Crystal & Space group & Functional & Result \\
\hline
K4GeSiSe6 & P1 & r2SCAN + SOC & VB spin splitting 18 meV; spin-orbit-induced spin splitting in the conduction band 0.00 meV \\
tetragonal LaLiF$_4$ & No. 88 & r2SCAN + SOC & VB spin splitting 0.00 meV; valence-band spin-splitting strength α$_v$ 0.00 eV Å; spin-orbit-induced spin splitting in the conduction band 0.00 meV; SOC-induced spin-splitting parameter α (conduction band) 0.00 eV Å \\